At the HSE06 level, SSeTl4(010) (C2/m) (6.5 Å film) shows an ionization potential of 4.32 eV.
According to r²SCAN, In substituting for Zn (site 1 of 3) in Ba2PdZn4Ge3 (C222) (1 in 12) has an electronic DOS in a window of about ±0.4 eV centered on the Fermi energy of 0.248 states/eV per atom.
According to HSEsol, a neutral In monovacancy (site 3 of 4) in In4S3Se3 (Cm) (30-atom cell) has a computed width of the largest electronic gap close to EF of 1.272 eV, a computed E_LUMO − E_HOMO of 1.272 eV, a cell spin magnetic moment of 1 μB and a max. atomic spin moment ms of 0.305 μB.
At the HSE06 level, CoFe5Mn2 (I4mm) shows a computed energy gap of 0.00 eV.